Calculated properties

Within r2SCAN meta-GGA, CaMn2PN [Cmcm] is found to have a rms displacement along one axis at 298 K (Ca) of 0.080 Å, a rms displacement along one axis at 298 K (Mn) of 0.072 Å, a rms displacement along one axis at 298 K (P) of 0.074 Å and a rms displacement along one axis at 298 K (N) of 0.080 Å. Ba3OS2 [#164] was studied in r2SCAN+rVV10, where its rms displacement along one axis at 298 K (Ba) equals 0.106 Å, its rms displacement along one axis at 298 K (O) equals 0.152 Å and its rms displacement along one axis at 298 K (S) equals 0.105 Å. Within r2SCAN meta-GGA, Bi3O4Cl [#15] is found to have a rms displacement along one axis at 298 K (Bi) of 0.099 Å, a rms displacement along one axis at 298 K (O) of 0.123 Å and a rms displacement along one axis at 298 K (Cl) of 0.165 Å. CoYGe [#62] was studied in r2SCAN meta-GGA, where its rms displacement along one axis at 298 K (Y) equals 0.073 Å, its rms displacement along one axis at 298 K (Co) equals 0.080 Å and its rms displacement along one axis at 298 K (Ge) equals 0.073 Å. K3TbP2O8 [#11] was studied in r2SCAN meta-GGA, where its rms displacement along one axis at 298 K (K) equals 0.114 Å, its rms displacement along one axis at 298 K (Tb) equals 0.077 Å, its rms displacement along one axis at 298 K (P) equals 0.075 Å and its rms displacement along one axis at 298 K (O) equals 0.107 Å. ordered Hf0.75Zr0.25O2 [#121] was studied in r2SCAN meta-GGA, where its rms displacement along one axis at 298 K (Hf) equals 0.067 Å, its rms displacement along one axis at 298 K (Zr) equals 0.066 Å and its rms displacement along one axis at 298 K (O) equals 0.084 Å. MnBaKO4 [#62] was studied in r2SCAN+U, where its rms displacement along one axis at 298 K (K) equals 0.140 Å, its rms displacement along one axis at 298 K (Ba) equals 0.100 Å, its rms displacement along one axis at 298 K (Mn) equals 0.087 Å and its rms displacement along one axis at 298 K (O) equals 0.133 Å. Within r2SCAN meta-GGA, monoclinic Li2SnO3 [C2/c] is found to have a rms displacement along one axis at 298 K (Li) of 0.155 Å, a rms displacement along one axis at 298 K (Sn) of 0.067 Å and a rms displacement along one axis at 298 K (O) of 0.083 Å. Na4Al3Ge3O12I [P-43n] was studied in r2SCAN meta-GGA, where its rms displacement along one axis at 298 K (Na) equals 0.139 Å, its rms displacement along one axis at 298 K (Al) equals 0.084 Å, its rms displacement along one axis at 298 K (Ge) equals 0.082 Å, its rms displacement along one axis at 298 K (O) equals 0.111 Å and its rms displacement along one axis at 298 K (I) equals 0.176 Å. Within r2SCAN meta-GGA, CuGe2P3 [#9] is found to have a rms displacement along one axis at 298 K (Cu) of 0.090 Å, a rms displacement along one axis at 298 K (Ge) of 0.079 Å and a rms displacement along one axis at 298 K (P) of 0.080 Å. Within r2SCAN meta-GGA, InFe2CuSe4 [#121] is found to have a rms displacement along one axis at 298 K (Cu) of 0.133 Å, a rms displacement along one axis at 298 K (Fe) of 0.118 Å, a rms displacement along one axis at 298 K (In) of 0.115 Å and a rms displacement along one axis at 298 K (Se) of 0.108 Å. ordered Bi2Te1.5S1.5 [#160] was studied in r2SCAN+rVV10, where its rms displacement along one axis at 298 K (Bi) equals 0.117 Å, its rms displacement along one axis at 298 K (Te) equals 0.109 Å and its rms displacement along one axis at 298 K (S) equals 0.112 Å.